{"formula": "LaScC", "sg": "Pmmn, no. 59", "case": "(010) face, 4.6 Å film", "xc": "vdW-DF3-opt1", "remark": "doubtful: it includes the strain energy of another functional's geometry", "surface energy per unit area [J/m2]": 1.05}
{"formula": "Hf3PTe3", "sg": "P2_1/m, no. 11", "case": "(010) face, 3.8 Å film", "xc": "PBEsol", "surface energy per unit area [J/m2]": 0.95}
{"formula": "WSb2S", "sg": "C2/m, no. 12", "case": "(110) face, 9.4 Å film", "xc": "PET-OMat-S (machine-learned potential)", "surface energy per unit area [J/m2]": 0.79}
{"formula": "GaSb (gallium antimonide)", "sg": "I-4m2, no. 119", "case": "(100) face, 8.2 Å film", "xc": "PBEsol", "surface energy per unit area [J/m2]": 0.51}
{"formula": "YAu", "sg": "Cmcm", "case": "(100) surface, 7.4 Å film", "xc": "PBEsol", "surface energy per unit area [J/m2]": 1.28}
{"formula": "Co4PtNi4", "sg": "I4/mmm, no. 139", "case": "(110) face, 5.3 Å film", "xc": "r2SCAN", "surface energy per unit area [J/m2]": 2.62}
{"formula": "FeIr2Ni8", "sg": "C2/m, no. 12", "case": "(110) face, 6.8 Å film", "xc": "MACE-MPA-0 (machine-learned potential)", "surface energy per unit area [J/m2]": 2.64}
{"formula": "Sc6Zn5Sn", "sg": "Cmmm, no. 65", "case": "(010) face, 14.2 Å film", "xc": "HSEsol", "remark": "doubtful: it includes the strain energy of another functional's geometry", "surface energy per unit area [J/m2]": 1.64}
{"formula": "Ta3IrRh2", "sg": "P4/mmm, no. 123", "case": "(101) face, 11.0 Å film", "xc": "HISS", "remark": "doubtful: it includes the strain energy of another functional's geometry", "surface energy per unit area [J/m2]": 2.91}
{"formula": "YScSb2", "sg": "Pmmn, no. 59", "case": "(010) face, 12.0 Å film", "xc": "r2SCAN+rVV10", "surface energy per unit area [J/m2]": 0.71}
{"formula": "MgFeIr2", "sg": "Fm-3m, no. 225", "case": "(110) face, 6.4 Å film", "xc": "PBEsol", "surface energy per unit area [J/m2]": 2.14}
{"formula": "Fr2TlRhF6", "sg": "Fm-3m", "case": "(110) surface, 13.1 Å film", "xc": "PET-MAD-S 1.6 (machine-learned potential)", "surface energy per unit area [J/m2]": 0.33}